{"compound": "face-centered cubic argon", "system": "external pressure of 6 GPa", "method": "sX-LDA", "CBM effective mass [mₑ]": 0.45, "lab value": "Ar (solid, Fm-3m) at ambient pressure: electron mass 0.45 m_e (from Wannier series of CH3I impurity, impurity exciton spectra)"}
{"compound": "ScLuO3", "space_group": "R-3c", "method": "DFT-r2SCAN", "CBM effective mass [mₑ]": 0.70}